DFT results

[binary-encounter-Bethe (BEB) theory on Hartree-Fock orbitals with an ωB97M-V threshold] gaseous BCl3, name: boron trichloride (remark: not checked against measurements): 100 eV total electron ionisation (EI) cross-section = 10.0 Å², 200 eV total electron ionisation (EI) cross-section = 7.82 Å², 500 eV total electron ionisation (EI) cross-section = 4.51 Å², 1000 eV total electron ionisation (EI) cross-section = 2.71 Å²
[binary-encounter-Bethe (BEB) theory on Hartree-Fock orbitals with an ωB97M-V threshold] gaseous [LiCl]2, name: lithium chloride dimer (remark: not checked against measurements): 100 eV total electron ionisation (EI) cross-section = 9.26 Å², 200 eV total electron ionisation (EI) cross-section = 6.97 Å², 500 eV total electron ionisation (EI) cross-section = 3.93 Å², 1000 eV total electron ionisation (EI) cross-section = 2.35 Å²
[binary-encounter-Bethe (BEB) theory on Hartree-Fock orbitals with an ωB97M-V threshold] gaseous HfCl3(O2CH), name: trichloro(formato)hafnium (remark: not checked against measurements; Hartree-Fock's electronic state may differ from DFT's): 100 eV total electron ionisation (EI) cross-section = 15.8 Å², 200 eV total electron ionisation (EI) cross-section = 12.9 Å², 500 eV total electron ionisation (EI) cross-section = 7.69 Å², 1000 eV total electron ionisation (EI) cross-section = 4.70 Å²
[binary-encounter-Bethe (BEB) theory on Hartree-Fock orbitals with an ωB97M-V threshold] gaseous GaH2Br, name: bromodihydridogallium (remark: not checked against measurements): 100 eV total electron ionisation (EI) cross-section = 7.40 Å², 200 eV total electron ionisation (EI) cross-section = 5.74 Å², 500 eV total electron ionisation (EI) cross-section = 3.43 Å², 1000 eV total electron ionisation (EI) cross-section = 2.13 Å²
[binary-encounter-Bethe (BEB) theory on Hartree-Fock orbitals with an ωB97M-V threshold] gaseous SnCl(OH), name: chloro(hydroxo)tin (remark: not checked against measurements): 100 eV total electron ionisation (EI) cross-section = 8.24 Å², 200 eV total electron ionisation (EI) cross-section = 6.41 Å², 500 eV total electron ionisation (EI) cross-section = 3.71 Å², 1000 eV total electron ionisation (EI) cross-section = 2.23 Å²
[binary-encounter-Bethe (BEB) theory on Hartree-Fock orbitals with an ωB97M-V threshold] gaseous B(SiH3)Cl2, name: dichloro(silyl)borane (remark: not checked against measurements): 100 eV total electron ionisation (EI) cross-section = 11.3 Å², 200 eV total electron ionisation (EI) cross-section = 8.65 Å², 500 eV total electron ionisation (EI) cross-section = 4.91 Å², 1000 eV total electron ionisation (EI) cross-section = 2.93 Å²
[binary-encounter-Bethe (BEB) theory on Hartree-Fock orbitals with an ωB97M-V threshold] gaseous Hf(CF3)(OMe)3, name: trimethoxo(trifluoromethyl)hafnium (remark: not checked against measurements; Hartree-Fock's electronic state may differ from DFT's): 100 eV total electron ionisation (EI) cross-section = 20.0 Å², 200 eV total electron ionisation (EI) cross-section = 17.3 Å², 500 eV total electron ionisation (EI) cross-section = 10.9 Å², 1000 eV total electron ionisation (EI) cross-section = 6.79 Å²
[binary-encounter-Bethe (BEB) theory on Hartree-Fock orbitals with an ωB97M-V threshold] gaseous C2H5Cl, name: chloroethane (remark: not checked against measurements): 100 eV total electron ionisation (EI) cross-section = 8.54 Å², 200 eV total electron ionisation (EI) cross-section = 6.68 Å², 500 eV total electron ionisation (EI) cross-section = 3.87 Å², 1000 eV total electron ionisation (EI) cross-section = 2.33 Å²
[binary-encounter-Bethe (BEB) theory on Hartree-Fock orbitals with an ωB97M-V threshold] gaseous WCl6, name: tungsten hexachloride (remark: not checked against measurements; Hartree-Fock's electronic state may differ from DFT's): 100 eV total electron ionisation (EI) cross-section = 20.9 Å², 200 eV total electron ionisation (EI) cross-section = 16.4 Å², 500 eV total electron ionisation (EI) cross-section = 9.48 Å², 1000 eV total electron ionisation (EI) cross-section = 5.71 Å²
[binary-encounter-Bethe (BEB) theory on Hartree-Fock orbitals with an ωB97M-V threshold] gaseous WSF4, name: tetrafluorosulfidotungsten (remark: not checked against measurements; Hartree-Fock's electronic state may differ from DFT's): 100 eV total electron ionisation (EI) cross-section = 9.95 Å², 200 eV total electron ionisation (EI) cross-section = 8.83 Å², 500 eV total electron ionisation (EI) cross-section = 5.70 Å², 1000 eV total electron ionisation (EI) cross-section = 3.60 Å²
[binary-encounter-Bethe (BEB) theory on Hartree-Fock orbitals with an ωB97M-V threshold] gaseous Si(OH)4, name: tetrahydroxysilane (remark: not checked against measurements; its ionization threshold is unsure): 100 eV total electron ionisation (EI) cross-section = 9.25 Å², 200 eV total electron ionisation (EI) cross-section = 8.00 Å², 500 eV total electron ionisation (EI) cross-section = 5.01 Å², 1000 eV total electron ionisation (EI) cross-section = 3.12 Å²
[binary-encounter-Bethe (BEB) theory on Hartree-Fock orbitals with an ωB97M-V threshold] gaseous GeH3Br, name: bromogermane (remark: not checked against measurements): 100 eV total electron ionisation (EI) cross-section = 8.09 Å², 200 eV total electron ionisation (EI) cross-section = 5.96 Å², 500 eV total electron ionisation (EI) cross-section = 3.29 Å², 1000 eV total electron ionisation (EI) cross-section = 1.94 Å²